First-principles data

strontium indium gallium arsenide (Sr3In4Ga2As6) (space group P63mc), gap: HSE06, wavelength: 380, period: 104, width: 31, height: 156 by Meep, on r2SCAN with the gap of HSE06 → wire-grid extinction ratio at 380 nm 52.0 dB, wire-grid transmittance at 380 nm 57 %